Calculated properties

## LaTlInAsSe₄ [P2/m]
TM results
volume: 28.0 Å³ per atom

## Cu3BiS4 [I-42m]
GGA-PBEsol results
volume: 19.7 Å³ per atom

## In₂Al₅GaTe₄S₄ [Cm], (100) biaxial strain, ε = +1.2%
r2SCAN+D3(BJ) results
volume: 27.4 Å³ per atom

## Hf₂SnS₅Se [P3m1], (0001) biaxial strain, ε = -3%
PET-OMat-S+D3(BJ) (machine-learned potential) results
volume: 21.4 Å³ per atom